Calculated properties

| Compound | System | Theory | Perpendicular height of sulfur measured from the outermost atoms of the clean surface [angstrom] | Nearest S–Co separation [angstrom] | Nearest S–Si separation [angstrom] | S Bader charge [e] |
|---|---|---|---|---|---|---|
| atomic S adsorbate on the CoSi2 (110) facet terminated by both Co and Si | S at its most stable site, 1.2 atoms/nm² | rev-vdW-DF2 | 1.48 | 2.22 | 2.34 | -0.86 |